DFT results

Y5Si3 (P63/mcm) | r²SCAN | DOS within ~0.4 eV of EF 0.562 states/eV per atom
Co5Fe3 (#156), Au at the Co position (Au_Co) (site 1 of 5), x_Au = 5% | r²SCAN | DOS within ~0.4 eV of EF 0.871 states/eV per atom | degree of spin polarisation around EF -72.88 % | cell spin magnetic moment 67.32 Bohr magnetons | maximum spin magnetic moment on a single atom 2.898 Bohr magnetons